With PBEsol on r²SCAN+rVV10 geometries, we obtain for a shorted capacitor of polar (Pca21) Hf0.5Zr0.5O2 (111) between Ru(0001) electrodes (6 cation planes thick, ordered alloy, hcp Ru strained to fit the film, abrupt single-domain model, polarization counted from cubic fluorite, with Sc in place of all the outermost cations and 1/2 O removed for each outermost cation at its top interface) (remark: not checked against measurements) a ΔΦBn (mean of top and bottom interfaces, up minus down polarization) of -0.10 eV and a Eup − E_down per unit area of -0.08 J/m^2.
With r²SCAN+rVV10, we obtain for a polar Pca2_1 Hf0.5Zr0.5O2(001) slab between the (110) faces of two molybdenum electrodes shorted together (8 cation planes thick, ordered alloy, bcc Mo strained to fit the film, abrupt single-domain model, polarization counted from cubic fluorite, with Zn in place of all the outermost cations and 1 O removed for each outermost cation at its top interface) (remark: not checked against measurements) a ΔΦBn (mean of top and bottom interfaces, up minus down polarization) of -0.23 eV, a Eup − E_down per unit area of -0.82 J/m^2 and a top electrode (TE) bias at which neither polarisation direction is energetically favoured (first-order approximation) of 0.82 V.
With RPBE on r²SCAN+rVV10 geometries, we obtain for a short-circuited TiN(111)/Hf0.5Zr0.5O2(001)/TiN(111) capacitor with a polar Pca2_1 film and Ti-terminated electrodes (8 cation planes thick, ordered alloy, rock-salt TiN strained to fit the film, single domain, polarization counted from cubic fluorite, with Si in place of all the outermost cations at its top interface) (remark: not checked against measurements; an interface reacted) a ΔΦBn (mean of top and bottom interfaces, up minus down polarization) of -0.29 eV and a Eup − E_down per unit area of -0.01 J/m^2.